Task: estimate the result of a mean-field microkinetic model on optB88-vdW//rev-vdW-DF2 (worse than guessing on published processes) for Rh growth on Rh(211) by thermal ALD with the Rh(cod)(acac)–O3–H2 pulsing sequence (doses: 10 Pa for 2 s then 100 Pa for 10 s then 100 Pa for 10 s, with 5 s purges, acac: acetylacetonate, cod: 1,5-cyclooctadiene) (remark: this model missed its lab check; every site acts as a step edge in the model; the precursor already loosens a ligand as it lands; the model has no sink for the precursor's carbon, so any that stays limits growth; saturation is unsure, as dense layers rebuild the surface; self-limited growth).
Answer: net Rh loading per cycle at T = 200 °C 1.6 atoms/nm², net Rh loading per cycle at T = 300 °C 1.5 atoms/nm² and net Rh loading per cycle at T = 400 °C 1.5 atoms/nm²